DFT-r2SCAN predicts that Cr4Al11 (P-1, no. 2) (under an applied pressure of 4 GPa) (remark: doubtful: the cells may differ in a second way, such as a distortion that only some of them made, so their differences needn't come from the stated change) has a longest Cr bond length in the first coordination shell of 2.865 angstrom and a volumetric strain of -4.606 %.
r2SCAN+rVV10 gives WMo2Se2Te4 (P3m1, no. 156) an E_form of -0.36 eV per atom.